Simulation summary

* Ge2O3 in Pnma: r2SCAN+rVV10 density 5.221 g cm⁻³, average nearest-neighbor distance 1.905 Å, lattice parameter along the a axis 7.242 Å, lattice parameter b 2.921 Å, c-axis lattice parameter 11.62 Å, mean distance between the oxygen site and the 3 closest atoms 1.950 Å
* Sb₄Se₂S₃ in #15: r2SCAN-L (remark: doubtful) k at 589 nm 1.404
* MnCdSi in #129: hybrid DFT (HSE06) average DOS within approximately ±0.4 eV of the Fermi level 0.259 states/eV per atom, max. atomic spin moment m_s 4.198 μ_B
* thortveitite-type In₂Si₂O₇, -4.5% biaxial strain in the (010) plane: MACE-MPA-0 (machine-learned potential) strain energy E_s 37.59 meV per atom, average of the two in-plane principal stresses (tension taken as positive) -10.86 GPa
* SnYLa₂Sb in #26: PET-MAD-S 1.6 (machine-learned potential) bulk modulus 51 GPa
* Cu₂CaSiTe₃S in #7: DFT (r2SCAN) calculated lowest direct bandgap 1.710 eV
* V₂Mo₃HfN₆ in #156: AM05 (remark: doubtful: it includes the strain energy of another functional's geometry) ΔH_f -1.06 eV per atom
* Mg2BeCd3Te6 in P3m1, -0.5% biaxial strain in the (0001) plane: DFT (PBEsol) calculated band gap 1.10 eV